DFT results

When the (100) facet of tetragonal MnCoNi2 [I4/mmm] (slab thickness = 3.5 Å) is calculated with N12, the density of states N(E) averaged over approximately E_F ± 0.2 eV is 1.244 states/eV per atom, the spin polarization near the Fermi level is -66.91 % and the highest spin moment of any atom is 3.736 μ_B.
When P substituting for S (site 2 of 2) in ZnIn2S2Se2 [P1] (1 in 10) is calculated with DFT (r2SCAN), the lattice parameter a is 5.604 Å, the b-axis lattice constant is 5.656 Å, the unit-cell edge length c is 6.948 Å, the average nearest-neighbor distance at the 3-coordinate dopant site is 2.462 Å and the ΔV_atom/V_atom is 0.473 %.
We ran r²SCAN+SOC on tetragonal ZrAu2 [I4/mmm] and found that its formation energy per atom is -0.7 eV per atom.
When monoclinic Pb4Cd2S3Se3 [C2/m] is calculated with PET-OMat-S (machine-learned potential), the bulk modulus B is 52 GPa.
We ran DFT (r2SCAN) on a substitutional Co impurity at the Fe site (next to 1 B, 4 Fe, 1 Nb and 4 Ta) in orthorhombic TaNbFe2B2 [Amm2] (1 out of 10) and found that its density of states N(E) averaged over approximately E_F ± 0.4 eV is 0.335 states/eV per atom, its spin polarization near the Fermi level is -15.94 %, its total magnetization of the cell is 21.26 μ_B and its highest spin moment of any atom is 2.671 μ_B.
When H substituting for O (1-fold site) in α-V2O5 [Pmmn] (1 in 20) is calculated with RS-DDH, the theoretical widest gap in the density of states around E_F is 1.798 eV, the theoretical highest occupied to lowest unoccupied eigenvalue gap is 1.078 eV, the total magnetization of the cell is 1 μ_B and the highest spin moment of any atom is 0.464 μ_B. In the lab, undoped V2O5 (Pmmn) shows a band gap of 2.23 eV.
When a substitutional P impurity at the As site (next to 1 Ga and 3 In) in monoclinic In2GaAlAs4 [Pm] (1 out of 16) is calculated with DD-r²SCANH, the theoretical widest gap in the density of states around E_F is 1.049 eV and the theoretical highest occupied to lowest unoccupied eigenvalue gap is 1.049 eV.
When the (100) facet of monoclinic Ag2Ga2SSe3 [C2] (slab thickness = 5.4 Å) is calculated with HISS, the theoretical E_g is 2.9 eV.
When tetragonal PtAg3 [I4/mmm] is calculated with MACE-MPA-0 (machine-learned potential), the formation energy per atom is 0.0 eV per atom.
When the (100) facet of triclinic Pt2Cu13 [P-1] (slab thickness = 10.6 Å) is calculated with r²SCAN+SOC, the WF is 4.5 eV.
We ran r²SCAN+D3(BJ)-ATM on a substitutional B impurity at the Se site (3-fold site) in Chevrel-phase Mo3Se4 (1 out of 16) and found that its substitutional energy is 3.5 eV.
We ran HSE12 on the (110) surface of ScAgCuIn [F-43m] (13.8 Å film) and found that its WF is 4.1 eV.
We ran EV93 on MnGeO3 [C2/c] (remark: not the ground state) and found that its net magnetization is 1.0 μ_B/atom.
When a (110)-oriented film of CaLaPdAu (about 10 Å thick, with nickel in place of the outermost gold) is calculated with DFT (PBEsol), the density of states N(E) averaged over approximately E_F ± 0.2 eV is 0.748 states/eV per atom.
We ran DFT (r2SCAN) on a substitutional In impurity at the Mo site in rhombohedral CrV2MoO6 [R3] (1 out of 4) (remark: not the ground state; doubtful) and found that its total magnetization of the cell is 19 μ_B and its highest spin moment of any atom is 2.506 μ_B.
We ran PET-OMat-S (machine-learned potential) on rhombohedral Sc4Pd2Al [R-3m] and found that its lowest optical-branch frequency at the BZ center (negative for an imaginary mode) is 77.90 cm⁻¹.
When the (11-20) facet of rhombohedral CdZn3S4 [R3m] (slab thickness = 9.6 Å) is calculated with DFT (r2SCAN), the electron affinity is 3.7 eV.
When a substitutional Cu impurity at the Co site (8-fold site) in hexagonal Co5Si3 [P6_3/mcm] (1 out of 20) is calculated with DFT (PBEsol), the density of states N(E) averaged over approximately E_F ± 0.4 eV is 0.936 states/eV per atom, the spin polarization near the Fermi level is -30.60 %, the total magnetization of the cell is 7.769 μ_B and the highest spin moment of any atom is 0.621 μ_B.
We ran DFT (r2SCAN) on a substitutional Fe impurity at the Ti site (12-fold site) in tetragonal Ti5Se4 [I4/m] (1 out of 15) and found that its lattice parameter a is 9.646 Å, its unit-cell edge length c is 3.491 Å, its average nearest-neighbor distance at the 12-coordinate dopant site is 2.760 Å and its ΔV_atom/V_atom is -0.839 %.
When hexagonal YAgAl [P-62m] is calculated with vdW-DF3-opt2 (remark: doubtful: it includes the strain energy of another functional's geometry), the formation energy per atom is -0.5 eV per atom.
We ran r²SCAN+D3(BJ) on Y substituting for Ba (site 1 of 2) in Ba2ZnO3 [C2/c] (1 in 8) and found that its total magnetization of the cell is 0.938 μ_B and its highest spin moment of any atom is 0.045 μ_B.
We ran PET-OMat-S (machine-learned potential) on a substitutional Ni impurity at the Pd site (6-fold site) in monoclinic Pd7ZnAs2Te2 [C2/m] (1 out of 28) and found that its substitutional energy is 0.4 eV.
When a substitutional H impurity at the N site (site 6 of 6) in trigonal HfZr4NbN6 [P3m1] (1 out of 18) is calculated with DFT (PBEsol), the substitutional energy is 1.9 eV.
When orthorhombic Mn2Fe2PdNi5 [Pmmm] is calculated with SevenNet-l3i5 (machine-learned potential), the bulk modulus B is 170 GPa.